Computed values

Calculations on the gas-phase reaction GaCl2(OCH2CF3) → GaCl2 + OCH2CF3 with a collision-limit estimate on ωB97M-V//PBE0-D3(BJ) (remark: not checked against measurements) yield a log10 of an upper bound on the high-pressure rate constant in s⁻¹ at 200 °C of -20.3, a log10 of an upper bound on the high-pressure rate constant in s⁻¹ at 300 °C of -13.3 and a log10 of an upper bound on the high-pressure rate constant in s⁻¹ at 400 °C of -8.4. Calculations on gaseous Zr2(C8H13O3)2(OiPr)6 in the saturated vapor over solid Zr2(C8H13O3)2(OiPr)6 (C8H13O3 has SMILES CC([O-])=CC(=O)OC(C)(C)C) (molecular crystal, space group P-1, 2 formula units per primitive cell) with r2SCAN+rVV10//rev-vdW-DF2 (remark: the same calculation in rev-vdW-DF2 missed its lab check on differences between like compounds; melting and decomposition are ignored; a very soft mode may overstate the entropy and pressure) yield a mole fraction at T(P_vap = 1 Torr) of 0.54.